First-principles data

## the gas-phase reaction TeHPh → TeH + Ph
CCSD(T)//PBE0-D3(BJ) results
remark: not checked against measurements; spin-orbit coupling is treated only roughly
DH_298 (bond dissociation enthalpy): 265.4 kJ mol⁻¹

## gas-phase reaction MoOF4 → MoOF3 + F
ωB97M(2)//PBE0-D3(BJ) results
DH_298 (bond dissociation enthalpy): 431.3 kJ mol⁻¹